Calculated properties

B1 CTi, antimony replacing titanium (SbTi)
functional: GGA-PBEsol
remark: not checked against measurements
change in formation energy at a hydrostatic volume change of -1.5%: 153 meV
change in formation energy at a hydrostatic volume change of +1.5%: -150 meV
change in formation energy at -2% biaxial strain in the (001) plane: 327 meV
change in formation energy at +2% biaxial strain in the (001) plane: -307 meV
change in formation energy at -1% strain under uniaxial stress along [100]: 65 meV
change in formation energy at +1% strain under uniaxial stress along [100]: -63 meV

amorphous SiO2 with 4.1 Si-CH3 groups/nm², C atom (in a molecule with no bond to the surface; bonded to N and 2 C; C-N 1.38 Å, C-C 1.40 to 1.41 Å) of intact adsorbed benzotriazole, adsorption density 0.69 nm⁻²
functional: r2SCAN ΔSCF on r2SCAN+rVV10 geometries
remark: its lab check passed, but had no case like this; one small patch, and a learned potential made the glass
core-level C 1s binding energy (from the vacuum level of the adsorbate-free surface, calibrated to one measured line): 289.97 eV

diamond cubic Si (space group Fd-3m), Pt on Si's site next to interstitial F, charge 0, spin 1/2, about Cs symmetry, nucleus: Si with 4 Si at 2.33 to 2.36 Å, 3.86 Å from the atom with the most spin, mean of 2 alike
functional: r2SCAN on HSE06 geometries
remark: sensitive to the k-mesh; the isotropic part lacks core polarization
isotropic ²⁹Si hyperfine coupling a: -24.5 MHz
axial ²⁹Si hyperfine coupling b (A∥ = a + 2b): -3.20 MHz

Rh(acac)3 adsorbed on Si-terminated MnP-type RhSi(011) (axes b < a < c), acac: acetylacetonate
functional: rev-vdW-DF2
zero-point energy change on adsorption: -0.04 eV
net Bader charge on the adsorbate: -0.93 e
work function change on adsorption (one adsorbate per 1.58 nm²): -1.61 eV
highest harmonic wavenumber of the adsorbate: 3115 cm-1

atomic Cl adsorbed on hydroxylated monoclinic HfO2(-111), with 2.3 terminal OH and 2.3 bridging OH per nm², 0.76/nm² coverage
functional: r2SCAN+rVV10
remark: not checked against measurements
adsorption energy (negative if bound): -1.39 eV
adsorption energy (against half a free Cl2 molecule): -0.08 eV

an isolated pair of neutral Mo and Te atoms, lowest electronic state found, relative to the separate atoms
functional: scalar-relativistic CCSD(T)
remark: not checked against measurements
interaction energy (2.4 Å apart): -2.354 eV

Cu5Lu (space group No. 216), crystal structure from r2SCAN
functional: PBEsol + Boltzmann transport with a constant mean free path
remark: not checked against measurements
transverse orbital magnetoresistance Δρ/ρ (averaged over three axes, with field times mean free path at 100 T nm): 4.4 %
transverse orbital magnetoresistance Δρ/ρ (averaged over three axes, with field times mean free path at 1000 T nm): 79 %
longitudinal orbital magnetoresistance Δρ/ρ (averaged over three axes, with field times mean free path at 100 T nm): 2.4 %
longitudinal orbital magnetoresistance Δρ/ρ (averaged over three axes, with field times mean free path at 1000 T nm): 36 %

gas-phase dissociation RuCpH(CO) → RuCpH + CO
functional: PBE0-D3(BJ)//ωB97X-D3(BJ)
remark: not checked against measurements
bond dissociation energy at 0 K: 2.32 eV

low-density amorphous structure of InGaZnO4 at 4.75 grams per cubic centimetre, Ga atom (bonded to 4 O; 3.81 Å from the defect) at interstitial H (charge -1; as H on metal; nearest metals Zn at 1.7 Å, In at 2.1 Å, Zn at 2.9 Å, In at 2.9 Å and Ga at 3.3 Å)
functional: r²SCAN
remark: not checked against measurements; a learned potential made the glass; usually not the lowest form at this charge; without the cell's charged background, about 0.2 eV higher per unit of positive charge; with the core hole its sign may differ
initial-state Ga 1s binding-energy shift (relative to its element's mean in the defect-free film): 0.28 eV
initial-state Ga 1s binding-energy shift (relative to the same atom without the defect): -0.09 eV

rhombohedral AlLaO3, boron interstitial (B_i), at the lowest point of the migration energy curve
functional: r²SCAN
remark: rough, as the host's stress is far from linear; a rival form or path lies close; depends on the cell's size; not checked against measurements
lowest principal value of the elastic dipole (positive if it expands the crystal) (charge +3, Fermi level at the valence band top): 7.4 eV
middle principal value of the elastic dipole (positive if it expands the crystal) (charge +3, Fermi level at the valence band top): 15.0 eV
highest principal value of the elastic dipole (positive if it expands the crystal) (charge +3, Fermi level at the valence band top): 38.2 eV

hexagonal BN, fluorine interstitial (F_i)
functional: r2SCAN+rVV10
distance from the F atom to its nearest neighbour, B (charge 0): 1.55 Å

adsorbed-state conversion of Ti(NH3)I into Ti(NH2)(HI) on (100)-oriented TiN with nitrogen/titanium surface termination
functional: harmonic transition-state theory on optB88-vdW//rev-vdW-DF2
remark: the same calculation in rev-vdW-DF2 missed its lab check on barriers; the barrier may be too low, as DFT didn't follow the whole path
log10 of the forward rate constant in s⁻¹ (200 °C): -8.4
log10 of the forward rate constant in s⁻¹ (300 °C): -4.5
log10 of the forward rate constant in s⁻¹ (400 °C): -1.8
log10 of the backward rate constant in s⁻¹ (300 °C): 5.0

Pd (space group No. 225), Cl at a vacancy trap site
functional: r²SCAN
remark: not checked against measurements; run without spin, though r2SCAN would give the crystal moments
log10 of the vacancies per host atom needed to trap half of the Cl (100 °C): -43.8
log10 of the vacancies per host atom needed to trap half of the Cl (400 °C): -25.2
log10 of the vacancies per host atom needed to trap half of the Cl (800 °C): -16.6

clean 2×1 Ge(001) with all top-layer sites occupied by silicon, reaction SiH2Cl2(g) → SiH2Cl* + Cl* (dissociative adsorption; the two halves go to the two atoms of one dimer) at whichever two nearby dimer atoms give the lowest path (bare Si and bare Si), in-plane supercell area 2.56 nm²
functional: transition-state theory on r2SCAN+rVV10
remark: this method missed its lab check on barriers
log10 of the rate of crossing the barrier in s⁻¹ (from the gas at 1 Torr, per free site, 300 °C): 3.6
log10 of the rate of crossing the barrier in s⁻¹ (from the gas at 1 Torr, per free site, 400 °C): 3.2
log10 of the rate of crossing the barrier in s⁻¹ (from the gas at 1 Torr, per free site, 500 °C): 3.0
log10 of the rate constant of crossing the barrier in s⁻¹ (from the adsorbed state, 300 °C): 11.6
log10 of the rate constant of crossing the barrier in s⁻¹ (from the adsorbed state, 400 °C): 11.7
log10 of the rate constant of crossing the barrier in s⁻¹ (from the adsorbed state, 500 °C): 11.7

monoclinic O2Zr, aluminum interstitial (Al_i)
functional: DD-RSH-CAM
distance from the Al atom to its nearest neighbour, O (charge +3): 1.77 Å
distance from the Al atom to its nearest neighbour, O (charge +1): 1.75 Å

a shorted capacitor of wurtzite Al0.75Sc0.25N (0001) between Co(0001) electrodes, 8 cation planes thick, ordered alloy with zigzag chains of the rarer cation, hcp Co strained to fit the film, abrupt single-domain model
functional: HSE06 band edges on the r2SCAN+rVV10 line-up
remark: this method missed its lab check; an electrode reconstructed
electron barrier (interface that the polarization points away from): 2.32 eV
electron barrier (interface that the polarization points toward): 2.66 eV
hole barrier (interface that the polarization points away from): 2.75 eV
hole barrier (interface that the polarization points toward): 2.41 eV